First-principles data

When Nb_Zr (8-fold site) in hexagonal Zr₅Si₃N in P6₃/mcm (1 out of 20) is calculated with r²SCAN, the ΔE_sub is -0.06 eV.
We ran vdW-DF3-opt2 on orthorhombic TiCoNiCu in Pmmm and found that its N(E) within ~0.4 eV of E_F is 0.446 states/eV per atom.
When neutral Mn_Te in monoclinic MnTe₂S₆ in C2/m (supercell size: 27 atoms) is calculated with B3LYP (remark: doubtful), the theoretical max. energy gap near E_F is 0.740 eV and the theoretical occupied-unoccupied gap is 0.740 eV.
We ran r²SCAN on triclinic Al₂PAs in P-1 and found that its theoretical bandgap energy is 0.00 eV.
When a (001)-cut slab of LaCuIn₂ (thickness t ≈ 11 Å (ordered-cell indices), Cd substitution at the outermost In sites) is calculated with r²SCAN, the N(E) within ~0.2 eV of E_F is 0.659 states/eV per atom.
When the (1 0 0) facet of tetragonal SrRu₂GeAs in I4mm (4.2 Å thin film) is calculated with GGA-PBEsol, the work function φ is 3.99 eV.
We ran DFT-LDA on Ca4BiTe2I in I4/mmm (remark: doubtful) and found that its conduction-band effective mass is 0.32 m₀.
When tetragonal Pt₄PdNi₅ in P4/mmm is calculated with vdW-DF2, the theoretical bandgap energy is 0.00 eV.
We ran GW (G₀W₀@r2SCAN) on neutral Se_Te in tetragonal Al₂TeSe₄ in I4/m (supercell size: 28 atoms) and found that its theoretical max. energy gap near E_F is 2.451 eV and its theoretical occupied-unoccupied gap is 2.451 eV.
When neutral Pt_Ru in tetragonal RuPt₄Pd in P4/mmm (54-atom supercell, elemental reference states) is calculated with GGA-PBEsol, the formation energy is 0.09 eV.
We ran HSE on the (0 0 1) facet of orthorhombic BaAsF in Cmcm (10.8 Å thin film) (remark: doubtful: this k-mesh is coarse for a metal) and found that its work function φ is 2.85 eV.
We ran MACE-MPA-0 (machine-learned potential) on Sr2NH in P-3m1 and found that its atomic volume is 20.6 Å3/atom.
When the (11-20) facet of rhombohedral Cs₃GaF₆ in R-3 (13.4 Å thin film) is calculated with HISS+SOC, the valence band maximum below the vacuum level is 9.07 eV.
We ran r²SCAN on Ga_Al (site 1 of 6) in trigonal Ni₃CuAl₆ in P3m1 (with 4.17% gallium) and found that its unit cell dimension a is 4.030 Å, its c-axis length is 9.775 Å, its average distance from the impurity site to the 6 nearest atoms is 2.443 Å and its change in average atomic volume is 0.050 %.
We ran GAM on tetragonal Hf₅TiNi₄Zn₂ in I4/mmm (remark: doubtful: it includes the strain energy of another functional's geometry) and found that its ΔE_f is -0.21 eV atom⁻¹.
When neutral V_Pt in tetragonal La₄Pt in I4/m (supercell size: 25 atoms) is calculated with r²SCAN, the mean outward relaxation of the nearest neighbours around the defect is 0.011 Å and the displacement d_max of the most displaced host atom is 0.166 Å.
We ran GGA-PBEsol on trigonal CaMgPt₂Al₂ in P-3m1 and found that its ΔE_f is -0.86 eV atom⁻¹.
When Zn_Pt in tetragonal RuPtNiAl₃ in P4mm (1 out of 4) is calculated with r2SCAN+SOC, the ΔE_sub is 1.94 eV.
When the (1 0 1) facet of tetragonal Ti₄NiBi₂ in I4/mcm (10.8 Å thin film) is calculated with r²SCAN, the work function φ is 3.79 eV.
We ran GGA-PBEsol on the (010) surface of NaTmS2O8 in P21/m (3.4 Å film) and found that its surface energy γ is 0.38 J/m2.
We ran TM on the (10-10) facet of hexagonal WRu₅ in P-62m (12.2 Å thin film) (remark: doubtful: it includes the strain energy of another functional's geometry) and found that its surface energy γ is 3.88 J/m2.
We ran GGA-PBEsol on Pb substituting for Ge in Sr2Pt3Al4Ge in P-4m2 (1 in 4) and found that its ΔE_sub is 0.92 eV.
When cubic YbNi₂Sn in Pm-3m is calculated with HISS, the theoretical bandgap energy is 0.00 eV.
When monoclinic BaZnBiSb in C2/m is calculated with HSE03, the N(E) within ~0.4 eV of E_F is 0.172 states/eV per atom.